Computed values

Compound; Symmetry; Case; Functional; Remark; Surface energy [J/m²]
orthorhombic PtSi; Pnma; (010) surface, 3.6 Å film; GGA-PBEsol; -; 1.4
trigonal ordered Ge₂.₅Si₀.₅C; P3m1, #156; (112̄0) surface, 9.0 Å film; PET-OMAD-S (machine-learned potential); -; 0.7
tetragonal MoWN; I4₁md, #109; (110) surface, 6.0 Å film; GGA-PBEsol; -; 3.0
orthorhombic LiNa₅C₆; Imm2, #44; (010) surface, 18.2 Å film; PET-OMat-S (machine-learned potential); -; 0.4
trigonal Fe₂Cr; P3̄m1, #164; (101̄0) surface, 6.9 Å film; PET-OMat-S (machine-learned potential); -; 2.9
tetragonal ordered Zr₀.₅Hf₀.₅Se₂; I4̄m2, #119; (100) surface, 10.5 Å film; GGA-PBEsol; -; 0.3
rhombohedral FeCo; R3̄m, #166; (112̄0) surface, 6.3 Å film; EAM (force field); -; 2.0
orthorhombic CoVSi; Pnma, #62; (010) surface, 8.8 Å film; MACE-MPA-0 (machine-learned potential); -; 2.7
monoclinic ordered W₀.₆Mo₀.₄; C2/m, #12; (100) surface, 13.0 Å film; GGA-PBE; -; 3.4
CuPt-ordered In₀.₅Ga₀.₅As; R3m, #160; (112̄0) surface, 8.4 Å film; GGA-PBE; -; 0.5
NiZnGaBi; P3m1; (11-20) surface, 6.1 Å film; SevenNet-l3i5 (machine-learned potential); -; 0.5
rock-salt ScN; Fm-3m; (001) surface, 20.3 Å film; r²SCAN; -; 1.4
trigonal AlGa₂AsSb₂; P3m1, #156; (112̄0) surface, 6.4 Å film; r²SCAN; -; 0.6
C14 Co₂Ta; P6₃/mmc, #194; (101̄0) surface, 4.1 Å film; PET-OMat-S (machine-learned potential); -; 2.7
alpha-tungsten diphosphide; -; (100) surface, 14.8 Å film; GGA-PBE; doubtful: it includes the strain energy of another functional's geometry; 1.5
orthorhombic LaCsSi₄; C222₁, #20; (110) surface, 6.7 Å film; GGA-PBEsol; -; 0.2